Calculated properties

Task: estimate the HSE06 result for triclinic C4H10N8O6Sr (P-1).
Answer: theoretical least direct gap 2.99 eV and theoretical band gap with spin-orbit coupling 2.93 eV

Task: estimate the r²SCAN+U result for triclinic F17 Mn12 O7 (P1).
Answer: resistivity times mean free path along worst axis 538 ×10⁻¹⁶ Ω m² and spin polarisation of current 100 %

Task: estimate the r²SCAN+U result for MgNiSnO4 (Imma).
Answer: hole mass (along a) 0.73 m_e and hole mass (along b) 27 m_e

Q: What does r²SCAN give for monoclinic Cd1 Li2 Se4 Zr1 (P2/m)?
A: The electron mass (along b) is 0.24 m_e, the electron mass (along [101]) is 0.70 m_e and the electron mass (along [10−1]) is 16 m_e.

Task: estimate the r²SCAN+rVV10 result for monoclinic ordered Hf2Te2.5S0.5 (C2/m).
Answer: volume 25.6 Å³/atom

Task: estimate the r²SCAN result for Fr2CdFe(CN)6 (Fm-3m).
Answer: energy above hull 0.0 meV/atom, density 4.15 g/cm³ and formation energy with spin-orbit coupling -0.181 eV/atom

Q: What does r²SCAN+rVV10 give for monoclinic Br3 Ga1 Li1 (P21/m)?
A: The electron effective mass is 1.50 m_e.

Q: What does r²SCAN + spin-orbit coupling give for churchite-(Y) (YPO4·2H2O)?
A: The valence spin splitting is 0.00 meV, the valence spin splitting coefficient α is 0.00 eV Å, the conduction spin splitting is 0.00 meV and the conduction spin splitting coefficient α is 0.00 eV Å.

Task: estimate the r²SCAN+rVV10 result for cubic Br6 Rb1 Ta1 (F-43m).
Answer: theoretical least direct gap with spin-orbit coupling 1.90 eV

Q: What does r²SCAN + spin-orbit coupling give for hexagonal ordered Sr0.5Ca0.5Te (P63/mmc)?
A: The valence spin splitting is 0.00 meV, the valence spin splitting coefficient α is 0.00 eV Å, the conduction spin splitting is 0.00 meV and the conduction spin splitting coefficient α is 0.00 eV Å.

Task: estimate the r²SCAN+rVV10 result for BaLaBr5 (C2/c).
Answer: theoretical band gap 3.60 eV

Task: estimate the r²SCAN result for tetragonal B2 Ru5 Ta3 (P4/mbm).
Answer: unscreened plasma energy of free electrons 2.63 eV, least unscreened plasma energy over polarisations 0.84 eV, interband onset 0.61 eV, sunlight absorbed by an opaque piece 46 %, daylight through a 10 nm film 13 % and width of hyperbolic range 0.37 eV